When CaY4Se7 (Cm) is calculated with DFT (PBEsol), the formation enthalpy is -1.9 eV/atom.
We ran HSE06 hybrid DFT on MgAgAl4 (C2/m) ((001) biaxial strain, ε = +1.6%) (remark: without LO-TO splitting) and found that its highest Γ-point phonon frequency is 316 cm^-1.
We ran vdW-DF3-opt2 on HfSnPtSe6 (R3) ((0001) biaxial strain, ε = +1.2%) and found that its calculated VBM–CBM gap is 0.3 eV.
We ran HSE06 hybrid DFT on ordered Al2SnTe0.5S0.5 (I-4) and found that its formation enthalpy is -0.2 eV/atom.
We ran HSE03 on CsAgAsCl6 (C2) (+1% uniaxial strain along [001]) and found that its calculated VBM–CBM gap is 0.0 eV.
We ran PBEsol+D3 on ordered KSi0.5Ge0.5H3 (Pm) and found that its electron effective mass is 1.04 m₀.
We ran BEEF-vdW on Ru3Al5 (Amm2) (constrained to the Ag3Al5 lattice) and found that its calculated VBM–CBM gap is 0.0 eV.
When Mg2RuIn (Imm2) is calculated with HSE06 hybrid DFT, the calculated VBM–CBM gap is 0.0 eV.
When NaAuI2 (P6_3/mmc) is calculated with DFT (PBEsol) (remark: doubtful), the hole effective mass mh* harmonically averaged over directions is 1.352 m₀.
We ran r2SCAN+rVV10 on Nb2NiAl3 (R-3m) and found that its formation enthalpy is -0.6 eV/atom.
We ran optB88-vdW on Na2Ga2O2SSe (Pm) and found that its calculated direct gap Eg,dir is 2.371 eV.
When Mg2ZnN2 (C2/m) is calculated with r2SCAN meta-GGA, the calculated VBM–CBM gap is 1.1 eV.
We ran DFT (PBEsol) on Mn2AlSi (Immm) and found that its V/N is 12 Å^3/atom.
We ran r2SCAN meta-GGA on AuIn2Ag2Sb (R-3m) and found that its V/N is 24 Å^3/atom.
We ran evGW0@PBEsol on SrCu2Se2 (P-3m1) and found that its calculated VBM–CBM gap is 1.1 eV.
We ran AM05 on NbCr2Si (Ama2) (constrained to the Ta2NbSi lattice) and found that its calculated VBM–CBM gap is 0.0 eV.